DFT-LDA predicts that Cu2La in P6/mmm has a bulk modulus of 83 GPa.